Calculated properties

compound & space group & method & formation energy [eV per atom] \\
\hline
CsAuBr2 & #15 & r2SCAN+rVV10 & -1.10 \\
KBPO4F & Cc & r2SCAN0 & -2.74 \\
tetragonal RhAuCd$_2$H$_2$ & P4/mmm, no. 123 & r²SCAN & -0.12 \\
tetragonal BaZn$_2$GeAs & I4mm, no. 107 & r2SCAN+rVV10 & -0.56 \\
orthorhombic Na$_2$PdH$_3$ & Cmmm, no. 65 & HSE & -0.31 \\
rhombohedral Li$_2$V$_5$F$_{12}$ & R-3, no. 148 & GGA-PBE & -2.54 \\
NiCu2Zn & P4/mmm & GGA-PBE & -0.12 \\
monoclinic Ac$_2$InSe$_4$Cl & C2/m, no. 12 & r2SCAN+rVV10 & -1.92 \\
triclinic CuCo$_2$Mn$_3$O$_8$ & P-1, no. 2 & r²SCAN & -1.64 \\
triclinic LiMn$_2$O$_2$(PO$_4$) & P-1, no. 2 & r2SCAN+U & -2.25 \\
monoclinic Eu$_2$As$_2$O$_7$ & C2/m, no. 12 & r²SCAN & -2.20 \\
orthorhombic RbPb$_2$Br$_5$ & Cmmm, no. 65 & HSEsol & -1.18 \\